DFT results

| Compound | Space group | System | Method | Remark | q_min (most negative stable charge) [e] |
|---|---|---|---|---|---|
| bixbyite indium(III) oxide | Ia-3, #206 | complex formed by an Al-on-In substitution and a Mg-on-In substitution | HSE06 | shallow levels aren't counted | -1 |